Calculated properties

Al6 Co1 Ni6 Pt2 Ru1 (space group Imm2, no. 44)
functional: r2SCAN meta-GGA
mean separation ⟨d⟩ between ruthenium and its 14 closest neighbors: 2.711 angstrom